DFT results

crystal; space group; functional; remark; mixing energy relative to NaH and KH in the Fm-3m structure [meV atom⁻¹]
KNaH2; P4/mmm; AM05; doubtful: it includes the strain energy of another functional's geometry; 51.41